First-principles data

| compound | case | method | remark | result |
|---|---|---|---|---|
| a-Si3N4 (NH2 areal density = 4.3 nm⁻², NH areal density = 4.3 nm⁻²) | etch step (*N)3Si(OH) + H2O(g) → (*N)2Si(OH)2 + *NH (H2O breaking the Si-N back bond, with a neighbouring group of the surface as the proton's relay), at the Si atom initially bonded to one O (1.65 Å) and three N (1.73, 1.78, 1.79 Å), 1.73 Å bond cleaved, 1.16 nm² surface cell | r2SCAN+rVV10 | not checked against measurements; one patch of a glass that a learned potential made; one site of one small amorphous model; the surface is metastable, as it has a lower form | adsorption energy ΔE_ads of the unreacted species (more negative = more strongly bound) -0.87 eV; E(product) − E(separated reactants) at the best site found -1.72 eV |
| ZrF4 (β polymorph), (-111) surface | ligand transfer F* + CCl4 → Cl* + CFCl3, which hands Cl to a top Zr atom (originally bonded to 6 F), lateral cell area of 1.80 nm² | HSE06-D3(BJ)//r2SCAN+rVV10 | not checked against measurements | adsorption energy E_ads prior to reaction, with negative values for exothermic adsorption -0.54 eV; energy of reaction between the separated reactants and the separated products 0.01 eV; reaction energy with products still adsorbed, relative to the separated reactants -0.47 eV; desorption energy of the gaseous reaction product 0.48 eV |
| adsorbate-free Ag(111) | reaction WCl5 → WCl4* + Cl* (dissociative adsorption), 1.15 nm² slab cell | r2SCAN+rVV10 | not checked against measurements | E_ads of the unreacted molecule (negative = bound) -2.06 eV; energy of the product relative to the separated reactants -1.83 eV; E(product, best site found) − E(separated reactants) -1.98 eV |
| Si(111):CH3 (one CH3 bound to each first-layer Si) | etch step (*Si)3Si(CH3) + HBr(g) → (*Si)2SiBr(CH3) + *SiH (HBr breaking the Si-Si back bond), periodic slab with a lateral area of 1.15 nm² | r2SCAN+rVV10 | not checked against measurements | adsorption energy ΔE_ads of the unreacted species (more negative = more strongly bound) -0.15 eV; E(product) − E(separated reactants) 1.10 eV |
| otherwise unpassivated AlN(10-10) surface | reaction Al(CH3)3(g) + NH2* → NH(Al(CH3)2)* + CH4(g) (exchange with a surface group; the two bonds swap partners) at a surface Al atom, H bonded to a neighbouring N, A = 1.23 nm² per cell | r2SCAN+rVV10 | not checked against measurements | E_ads of the unreacted molecule (negative = bound) -2.38 eV; E(separated products) − E(separated reactants) -2.56 eV; energy change from separated reactants to products still adsorbed on the surface -2.88 eV; energy cost of desorbing the gaseous product from the surface 0.32 eV |
| Ge(111) with a monolayer of H (one on each outermost Ge atom) | etch step (*Ge)3Ge(OCH3) + H2O(g) → (*Ge)2Ge(OCH3)(OH) + *GeH (H2O breaking the Ge-Ge back bond), periodic slab with a lateral area of 1.25 nm² | rev-vdW-DF2//r2SCAN+rVV10 | not checked against measurements | adsorption energy ΔE_ads of the unreacted species (more negative = more strongly bound) -0.32 eV; E(product) − E(separated reactants) 0.80 eV |
| bare α-Al2O3(0001) | reaction AlMe2(OiPr) → AlMe(OiPr)* + Me* (dissociative adsorption), periodic cell with a 1.37 nm² cross section | r2SCAN+rVV10 | not checked against measurements | binding energy of the reactant to the surface (negative if bound) -5.17 eV; energy of reaction from isolated reactants to product -5.17 eV; E_product − E_separated reactants at the lowest-energy site found -5.22 eV |
| hydroxylated β-phase Ga2O3(010) surface, with terminal and bridging OH densities of 5.8 and 5.8 nm⁻² | reaction O-H* + ZnEt2 → O-ZnEt* + C2H6 (first ligand exchange), periodic cell with a 1.37 nm² cross section | RPBE//r2SCAN+rVV10 | not checked against measurements | binding energy of the reactant to the surface (negative if bound) 0.47 eV; net energy change from isolated reactants to isolated products -1.42 eV; net energy change from isolated reactants to isolated products at the most favorable site examined -1.36 eV; relative energy of the adsorbed product state before desorption (separated reactants = 0) -1.09 eV; ΔE for desorption of the volatile product -0.33 eV |
| amorphous InGaZnO4 with a surface OH density of 6.9 nm⁻² | reaction O-H* + Zr(NMe2)4 → O-Zr(NMe2)3* + HNMe2 (first ligand exchange), periodic cell with a 1.16 nm² cross section | rev-vdW-DF2//r2SCAN+rVV10 | not checked against measurements; crowded by its periodic images; one patch of a glass that a learned potential made | binding energy of the reactant to the surface (negative if bound) -2.42 eV |
| α-cristobalite SiO2(101) with 4.9 single silanols per nm² | reaction O-H* + Cr(acac)3 → O-Cr(acac)2* + Hacac (first ligand exchange), 1.63 nm² cell | RPBE//r2SCAN+rVV10 | not checked against measurements; a structure isn't fully relaxed | E_ads of the unreacted molecule (negative = bound) 0.22 eV; E(separated products) − E(separated reactants) 0.86 eV; reaction energy for the lowest-energy site found, between separated reactants and separated products 0.69 eV; energy change from separated reactants to products still adsorbed on the surface 0.87 eV |
| bare TiO2(101) in the anatase structure | reaction N2H4 → NHNH2* + H* (dissociative adsorption), periodic cell with a 1.16 nm² cross section | rev-vdW-DF2//r2SCAN+rVV10 | not checked against measurements | binding energy of the reactant to the surface (negative if bound) -1.31 eV; energy of reaction from isolated reactants to product -0.44 eV; E_product − E_separated reactants at the lowest-energy site found -0.59 eV |
| bare amorphous HfO2 | etch step NF3(g) → 2 F (each on 1 Hf) + NF (on 1 O), with the surface's Hf-O parted (NF3 breaking its N-F bond), 1.19 nm² cell | HSE06-D3(BJ)//r2SCAN+rVV10 | not checked against measurements; one patch of a glass that a learned potential made | adsorption energy E_ads prior to reaction, with negative values for exothermic adsorption -0.47 eV; E(product) − E(separated reactants) -4.85 eV |
| PbF2 (β polymorph), (111) surface | ligand transfer F* + Si(CH3)4 → CH3* + SiF(CH3)3, which hands CH3 to a top Pb atom (originally bonded to 7 F), lateral cell area of 1.35 nm² | HSE06-D3(BJ)//r2SCAN+rVV10 | not checked against measurements | adsorption energy E_ads prior to reaction, with negative values for exothermic adsorption -0.47 eV; E_rxn for the most stable form of the surface found, isolated reactants to isolated products 1.06 eV |
| bare wurtzite ZnO(10-10) | reaction BCl3 → BCl2* + Cl* (dissociative adsorption), periodic cell with a 1.34 nm² cross section | rev-vdW-DF2//r2SCAN+rVV10 | not checked against measurements | binding energy of the reactant to the surface (negative if bound) -2.31 eV; energy of reaction from isolated reactants to product -2.66 eV |
| amorphous HfOF2 | ligand transfer F* + Si(CH3)4 → CH3* + SiF(CH3)3, which hands CH3 to a top Hf atom (originally bonded to 6 F), 1.39 nm² cell | RPBE//r2SCAN+rVV10 | not checked against measurements; one site of one small amorphous model | adsorption energy E_ads prior to reaction, with negative values for exothermic adsorption 0.30 eV; energy of reaction between the separated reactants and the separated products 0.81 eV; reaction energy with products still adsorbed, relative to the separated reactants 0.99 eV; desorption energy of the gaseous reaction product -0.18 eV |
| C(111):H diamond surface, one H per top C atom | etch step (*C)3CH + F(g) → (*C)3C• + HF(g) (F• taking H), lateral cell area of 0.88 nm² | rev-vdW-DF2//r2SCAN+rVV10 | not checked against measurements; its electronic state is in doubt; the gas has taken charge in one state, which semilocal DFT tends to put too low | adsorption energy E_ads prior to reaction, with negative values for exothermic adsorption -1.97 eV |